{"formula": "wurtzite-type GaN", "case": "(0001) film at +3% biaxial strain", "xc": "PBEsol", "remark": "the same calculation in HSE06 missed its lab check", "calculated band gap E_g [eV]": 1.5}
{"formula": "one Fe atom on free-standing monolayer 1T-PtS2 with two S vacancies, one in each face and as close as they can be", "xc": "HSE06+rVV10 on r2SCAN+rVV10 geometries", "remark": "not checked against measurements; the empty opening is metastable; leaving the opening costs more", "cross-layer diffusion barrier starting at the landing site [eV]": 1.04}
{"formula": "stepped Ru(10-15) with one Ru atom at a depth of 3.9 Å replaced by P", "xc": "BEEF-vdW on rescaled rev-vdW-DF2 geometries", "remark": "the same calculation in rev-vdW-DF2 missed its lab check on pure metals", "substitutional impurity formation energy (μ_P set by gaseous PH3 minus 3/2 H2, μ_Ru by bulk solid Ru) [eV]": 0.32}
{"formula": "wurtzite AlN containing 4.17 at.% lanthanum relative to total cations", "case": "stress-free, one quasi-random Al46La2N48 cell, uniform polarization reversal through the layered hexagonal structure", "xc": "HSE06 on r2SCAN+rVV10 geometries", "remark": "not checked against measurements", "polarization switching barrier [meV per formula unit]": 262.3}
{"formula": "transition state in the aqueous oxidation of the Si-Si bond of Si(OH)3-SiH3 (a cluster model of silicon) by Br2", "case": "3 further explicit waters, etchant at 1 mol/L, one-step oxidation; at this point: 2 Si-Br bonds form, Si-Si breaks and Br-Br breaks", "xc": "ωB97M-V/SMD//B3LYP-D4", "Si-Si WBO (bond to leaving group)": 0.61, "IAO atomic charge at the Si centre [e]": 1.63, "IAO partial charge of the leaving silicon atom [e]": 0.27, "WBI(Si–Br, forming)": 0.15}
{"formula": "dissociation of adsorbed CH2CO into adsorbed CH2C and O on Mo(111)", "xc": "rev-vdW-DF2", "remark": "this method missed its lab check", "activation barrier relative to the adsorbed reactant [eV]": 0.41, "transition-state energy relative to the gas-phase reactant [eV]": -2.27}
{"formula": "amorphous InGaZnO_x (In/Ga/Zn molar ratio 1/1/2)", "case": "Ga atom (bonded to 4 O; 2.67 Å from the defect) at interstitial H (charge +1; as a hydroxyl; nearest metals Zn at 2.3 Å, Ga at 2.4 Å, Ga at 2.7 Å, Zn at 2.9 Å and Zn at 3.1 Å)", "xc": "r2SCAN", "remark": "not checked against measurements; a learned potential made the glass; includes a lasting rearrangement of the glass; without the cell's charged background, about 0.2 eV higher per unit of positive charge; with the core hole its sign may differ", "initial-state ΔBE(Ga 1s) vs. the Ga mean in the defect-free film [eV]": 0.01, "initial-state contribution to the Ga 1s binding energy shift, referenced to the same atom with no defect present [eV]": -0.01}
{"formula": "gas-phase dissociation Y(vinyl)Cl2⁺ (rearranged) → YCl2 + C2H3⁺", "xc": "ωB97M-V//ωB97X-D3(BJ)", "remark": "not checked against measurements", "dissociation energy D_0 [eV]": 3.30}
{"formula": "reaction AlOI(g) + e⁻ → AlI⁺(g) + O⁻(g) + e⁻", "xc": "CCSD(T)//ωB97X-D3(BJ)", "remark": "not checked against measurements", "thermochemical onset at 0 K [eV]": 11.79}
{"formula": "dangling bond on an N atom bonded to two Ga and one Al, near Si3N4/polar-Al0.25Ga0.75N interfaces", "case": "1.0 Å into the Al0.25Ga0.75N from interface 2, the N face, (000-1), of Al0.25Ga0.75N against Si3N4, total charge 0, reaction: N-H + H′2 → N-H′ + HH′", "xc": "r2SCAN", "remark": "one path at one site in one model; an end point may not be fully relaxed; not checked against measurements", "E_IS − [E(neutral passivated site) + E(H2, gas)] [eV]": 0.83}
{"formula": "TiAlN2", "sg": "I41/amd", "case": "H trapped at a vacancy of Ti, H next to 1 N, one Al atom moved from its own site to a site of Ti", "xc": "r2SCAN", "smallest ħω of the three localized H modes in a rigid host lattice [meV]": 102, "H LVM energy (middle of 3 modes, fixed host) [meV]": 105, "highest of the three localised-mode energies of hydrogen (frozen host) [meV]": 400}
{"formula": "InAl7N8", "sg": "#8", "case": "Mo interstitial defect (Mo_i), an ordered alloy", "xc": "DD-RSH-CAM", "remark": "a lower state may be missing; this method missed its lab check on levels", "0–0 transition energy for electron capture starting from charge state +3 [eV]": 2.89, "reorganization energy for electron capture by the q = +3 defect [eV]": 0.69, "mean phonon energy E_ph for capture of an electron by the +3 charge state [meV]": 83, "Huang–Rhys factor S (lower bound, electron capture, q = +3)": 8.3, "classical energy barrier to non-radiative electron capture by the defect in charge state +3 [eV]": 1.77, "emission peak energy for radiative electron capture in charge state +3 [eV]": 2.21}
{"formula": "a free-standing (-111) film of 5 cation layers cut from monoclinic (P21/c) HfO2", "case": "with 3 NH3 taken up on each face per 44 Å² cell", "xc": "r2SCAN+rVV10", "remark": "not checked against measurements", "ECoN in cation layer 1 from the surface (mean of both sides)": 6.7, "ECoN in cation layer 2 from the surface (mean of both sides)": 6.8, "ECoN in cation layer 3 from the surface (mean of both sides)": 6.7}
{"formula": "titanium-doped HfO2 in the polar Pca2_1 phase, Ti on 12.5% of cation sites", "case": "stress-free, one quasi-random Hf28Ti4O64 cell", "xc": "r2SCAN", "one third of the trace of the static dielectric tensor at fixed strain": 27.0, "ε_aa(0) at fixed strain, a being the long axis": 22.4, "static relative permittivity ε_r along the b axis at constant strain": 29.6, "static relative permittivity ε_r along the polar c-axis at constant strain": 29.0}
{"formula": "clean Si(001)-(2×1) with one subsurface C atom just below the reaction site", "case": "reaction BH3(g) → BH2* + H* (dissociative adsorption) at the two atoms of one dimer (bare Si and bare Si), 2.36 nm² cell", "xc": "r2SCAN+rVV10", "remark": "this method missed its lab check on barriers", "activation barrier from the adsorbed state [eV]": 0.13, "ΔE‡ measured from the infinitely separated reactants [eV]": -2.19, "reverse reaction barrier [eV]": 0.09}
{"formula": "InGaZnO4 (indium gallium zinc oxide)", "sg": "#10", "case": "Rh-on-Ga substitution (Rh_Ga), Ga and Zn ordered in rows, charge +1, spin 1/2, about Cs symmetry, nucleus: Ga with 4 O at 1.88 to 1.91 Å, 3.15 Å from the atom with the most spin", "xc": "r2SCAN on HSE06 geometries", "remark": "the isotropic part lacks core polarization; in a test radical the isotropic part was over 25% off the all-electron value", "isotropic hf interaction constant a of ⁶⁹Ga [MHz]": -12.8, "axial hyperfine coupling constant b of ⁶⁹Ga (with A∥ = a + 2b) [MHz]": 0.29}
{"formula": "aqueous cleavage of the Si-N bond of Si(OH)2-NH in the ring Si(OH)2NH(SiH2NH)2 (a cluster model of silicon nitride) by HF with H3O⁺", "case": "3 further explicit waters, etchant at 1 mol/L, its parts already together, an alternative to the lowest path found, associative path", "xc": "r2SCAN-D4/SMD//B3LYP-D4", "remark": "this method missed its lab check; rough, as a constrained structure stands in for a saddle; ωB97M-V's Si-N barriers are far below those from measured etch rates", "overall free-energy barrier ΔG‡ (25 °C, largest climb from the reactants or any earlier minimum) [kJ/mol]": 23.4}
{"formula": "amorphous Si3N4 with 4.3×10¹⁴ cm⁻² NH2 and 4.3×10¹⁴ cm⁻² NH", "case": "reaction Ru(tmm)(CO)3 → Ru(tmm)(CO)2* + CO (Ru(tmm)(CO)3 = tricarbonyl(trimethylenemethane)ruthenium) at a full inhibitor layer of benzenethiol (bound by PhSH + NH2* → C6H5S* + NH3; 3.4 per nm²), 1.16 nm² cell, gas at 10 Pa", "xc": "transition-state theory on rev-vdW-DF2//r2SCAN+rVV10", "remark": "not checked against measurements; a higher saddle may lie on the way; from a constrained structure, not a true saddle; its edge-sharing tetrahedra may be unusually reactive; one patch of a glass that a learned potential made; the slab has a lower form; with estimated vibrations", "base-10 logarithm of the per-site net rate in s⁻¹ at 150 °C, assuming no competing reactions": -32.9, "base-10 logarithm of the per-site net rate in s⁻¹ at 250 °C, assuming no competing reactions": -26.7, "base-10 logarithm of the per-site net rate in s⁻¹ at 350 °C, assuming no competing reactions": -22.4}
{"formula": "pseudomorphic W film on Zr(0001)", "xc": "rev-vdW-DF2", "remark": "the same calculation in r2SCAN+rVV10 missed its lab check on wetting", "film growth energy per atom for ML 1 with unstrained bulk metal as the reference (negative sign = wetting) [eV]": 1.62, "ΔE per atom for adding monolayer 2 from unstrained bulk metal [eV]": 0.22, "ΔE per atom for adding monolayer 3 from unstrained bulk metal [eV]": 1.00, "Δγ for the first monolayer, bulk-metal reference [J m⁻²]": 2.91, "E_b(1 ML) = (E_slab + N E_atom − E_ML/slab)/N [eV]": 7.11, "first-monolayer subsurface energy relative to the surface overlayer, per atom (negative if burial is favoured) [eV]": -0.98}
{"formula": "DB_Si (Ge2O back-bond configuration) near the Si0.75Ge0.25(001)/SiO2/HfO2 interface (Si0.75Ge0.25 at the in-plane lattice constant of Si)", "case": "0.4 Å into the Si0.75Ge0.25 from interface 4, the lower (001) face of Si0.75Ge0.25 against SiO2, total charge 0, reaction: Si• + HCl → Si-Cl + H", "xc": "r2SCAN + harmonic transition-state theory", "remark": "one path at one site in one model; the released atom ends up bonded, not free; only H's modes are counted, with one too many at the saddle; no tunnelling; not checked against measurements", "hydrogen-to-deuterium isotope effect on the forward reaction rate at 125 °C": 1.7, "hydrogen-to-deuterium isotope effect on the forward reaction rate at 400 °C": 1.3}
{"formula": "asymmetric 33.6° grain boundary (-2 -13 5)/(-3 -3 2) (Σ33) in CsCl-type IrAl", "xc": "r2SCAN", "remark": "a lower structure may exist", "excess volume per unit interface area [Å]": 0.49, "minimum Al-Al distance [Å]": 2.56, "nearest-neighbour Al–Ir spacing (minimum) [Å]": 2.44, "minimum Ir-Ir distance [Å]": 2.55}
{"formula": "vacancy-compensated Ba-doped Pca2₁ ZrO2, Ba on 6.25% of cation sites and vacancies on 3.12% of O sites", "case": "stress-free, one quasi-random Zr30Ba2O62 cell, uniform polarization reversal with oxygen crossing the cation planes, through Pbcm", "xc": "HSE06 on r2SCAN+rVV10 geometries", "calculated band gap E_g (at the transition state) [eV]": 4.9}
{"formula": "the gas-phase dissociation ZrF4(PH3)⁻ → ZrF4⁻ + PH3", "xc": "ωB97M-V//ωB97X-D3(BJ)", "remark": "not checked against measurements", "dissociation energy D_0 [eV]": 0.08}
{"formula": "HfZrO4 (hafnium zirconate)", "sg": "#7", "case": "Si-on-Hf substitution (Si_Hf), polar orthorhombic phase, Hf and Zr in alternate (001) planes, charge -1, spin 1/2, about C1 symmetry, nucleus: O with 1 Si at 1.70 Å, 1 Hf at 2.11 Å and 1 Zr at 2.26 Å, 1.7 Å from the atom with the most spin", "xc": "r2SCAN on HSE06 geometries", "nuclear quadrupole coupling constant of ¹⁷O [MHz]": 3.05, "net spin within the atom's Voronoi cell [electrons]": 0.047}